First-principles data

Crystal, Case, Functional, Remark, Distance from O to its nearest bonded Ti neighbour [Å], Distance from O to its farthest bonded Ti neighbor [Å], Surface–adsorbate O–Hf bond length [Å]
bare anatase TiO2(101), "surface O atom (bonded to 2 Ti, and to Hf of the adsorbate; level with the adsorbate-free surface's top heavy atom; one of 3 alike) beside the adsorbed product of the step Hf(NMe2)3* → Hf(NMe2)2* + NMe2* (earlier: Hf(NMe2)4 dissociates at its bond to NMe2), coverage 0.86 per nm²", r²SCAN+rVV10, the product may have lower forms, 1.85, 2.09, 2.11